Simulation summary

Si(111) with one F bonded to every outermost Si atom, etch step (*Si)3SiF + Cl(g) → (*Si)2SiClF + *Si• (Cl• breaking the Si-Si back bond), surface area of 1.15 nm² per cell / rev-vdW-DF2//r²SCAN+rVV10 (remark: r2SCAN+rVV10 missed its lab check on barriers; a barrierless path may exist; its electronic state is in doubt; semilocal DFT tends to lower or remove radicals' barriers; the saddle may be that of another motion) / E_a from an intermediate: 0.35 eV / E_a,rev (from an intermediate): 0.36 eV / effective activation energy E_a,eff (largest uphill climb from any state to a later one): 0.35 eV
a-SiO2 with a surface OH coverage of 4.1 per nm², reaction OH* + toluidine → C7H8N* + H2O (toluidine = p-toluidine), A = 1.45 nm² per cell / r²SCAN+rVV10 (remark: this method missed its lab check on barriers; one patch of a glass that a learned potential made; the slab has a lower form) / energy barrier with respect to the adsorbed state: 1.71 eV / E_TS − E(separated reactants): 0.57 eV
β-phase Si3N4(0001) with mixed surface termination, 6.0 NH2 plus 6.0 NH per nm², etch step (*N)2Si(OH)2 + HCOOH(g) → (*N)Si(OCHO)(OH)2 + *NH (HCOOH breaking the Si-N back bond; once the site has reacted with 1 H2O; the site also has a dative bond to *NH2), surface area of 1.50 nm² per cell / r²SCAN+rVV10 (remark: this method missed its lab check on barriers) / reaction barrier with respect to the adsorbed reactant: 2.90 eV / transition-state energy vs. reactants at infinite separation: 2.15 eV / reverse activation barrier, E_a,rev: 3.17 eV
otherwise H-covered Si0.5Ge0.5(001)-2×1, reaction Cl* + H* → HCl(g) (recombinative desorption) at the two atoms of one dimer (Si-Cl and Si-H), 2.46 nm² cell / rev-vdW-DF2//r²SCAN+rVV10 (remark: r2SCAN+rVV10 missed its lab check on barriers; no saddle was found; one random arrangement of the alloy) / activation barrier: 2.72 eV